fcc Rh(111)/H (3.6 atoms/nm²)/fcc Rh(111) interface, listed from the bottom up, close-packed rows parallel, the two leads aligned by DFT-PBEsol (remark: the same calculation in r2SCAN missed its lab check; an idealized interface) → work of separation W_sep at the weakest plane 4.43 J/m2
the Σ27 (552)[1-10] symmetric tilt grain boundary in fcc Al by RPBE (remark: not checked against measurements) → separation work 1.27 J/m2
bcc Mo(110) / 7.2 O atoms per nm² / hcp Ru(0001) junction, listed from the bottom up, matched at 14:15 surface cells, strained by up to 1.4%, each crystal's close-packed rows turned from the last one's by 11° by DFT-PBEsol (remark: the same calculation in r2SCAN missed its lab check; an idealized interface) → work of separation W_sep at the weakest plane 2.92 J/m2
Σ57 (871)[-111] symmetric tilt grain boundary in fcc Cu by DFT-r2SCAN (remark: not checked against measurements; a lower structure may exist; the work of separation may be too high; may not be converged; may depend on the cell's size) → separation work 3.11 J/m2
(10-15)[1-210] STGB in hcp Zr by DFT-r2SCAN (remark: not checked against measurements; r2SCAN puts another bulk phase lower; the work of separation may be too high; may not be converged; may depend on the cell's size) → separation work 2.98 J/m2
(10-14)[1-210] STGB in hcp Ti by RPBE (remark: not checked against measurements; the work of separation may be too high; may not be converged; may depend on the cell's size) → separation work 3.20 J/m2
the (22-41) twin boundary in WC-type TaN by RPBE (remark: not checked against measurements) → separation work 3.01 J/m2
Σ57 (227)[1-10] symmetric tilt grain boundary in CsCl-type IrAl by DFT-PBEsol (remark: not checked against measurements) → separation work 3.99 J/m2
Nb grain boundary (bcc, Σ25, symmetric tilt, rotation axis [11-2], plane (534)) by RPBE (remark: not checked against measurements; may depend on the cell's size) → separation work 3.43 J/m2
the Σ9 (221)[1-10] symmetric tilt grain boundary in diamond-cubic Si by DFT-r2SCAN (remark: not checked against measurements) → separation work 3.35 J/m2
fcc Ir(111)/S (6.9 atoms/nm²)/fcc Ir(111) interface, listed from the bottom up, close-packed rows parallel, the two leads twinned by DFT-r2SCAN (remark: this method missed its lab check; an idealized interface; the parted faces rebuild) → work of separation W_sep at the weakest plane 2.34 J/m2
Σ25 (430)[001] symmetric tilt grain boundary in diamond-cubic C by DFT-PBEsol (remark: not checked against measurements) → separation work 8.23 J/m2